Calculated properties

formula & symmetry & theory & formation energy [eV per atom] \\
\hline
C$_{22}$H$_{36}$CdN$_{6}$O$_{10}$S$_{4}$ & P$\bar{1}$ & r2SCAN+rVV10 & -0.22 \\
CoSbO$_{2}$Br & P2$_{1}$/m & r2SCAN+U+rVV10 & -1.18 \\
Pd2Au6Ga & P-1 & DFT-r2SCAN & -0.13 \\
Sr$_{2}$SiN$_{2}$ & Cmce & DFT-r2SCAN & -1.02 \\
Pd$_{13}$In$_{2}$ & P$\bar{1}$ & DFT-r2SCAN & -0.26 \\
Zr$_{4}$InSnN$_{2}$ & P$\bar{6}$m2 & DFT-r2SCAN & -1.22 \\
KTl$_{2}$SnBr$_{6}$ & P2$_{1}$/c & r2SCAN+rVV10 & -1.06 \\
Sc$_{5}$Ir$_{6}$Al & Immm & DFT-r2SCAN & -1.10 \\
Y$_{2}$NpPuO$_{8}$ & Pmmm & DFT-r2SCAN & -3.55 \\
CsSmP$_{4}$O$_{12}$ & P2$_{1}$/c & DFT-r2SCAN & -2.67 \\
Ca2ZnBi2 & Ibam & r2SCAN+rVV10 & -0.77 \\
Ag2Te2Se5 & Ima2 & r2SCAN+rVV10 & 0.01 \\
La$_{4}$Al & I4/m & DFT-r2SCAN & -0.16 \\
BaSrP2O7 & Pnma & DFT-r2SCAN & -3.02 \\
ScPdSn & P$\bar{6}$2m & DFT-r2SCAN & -0.81 \\
Fe3Ni4Rh & Pmma & DFT-r2SCAN & -0.10 \\